Simulation summary

When the band of the Si-O stretch of OH bonded to Si (3 modes per cell) at the reacting site before the step O-H* + SiMe3(NMe2) → O-SiMe3* + HNMe2 on α-quartz SiO2(0001) surface with 9.7 geminal silanols/nm² (1.4 nm² surface cell) is calculated with rev-vdW-DF2, the average length of the stretching bonds is 1.638 Å.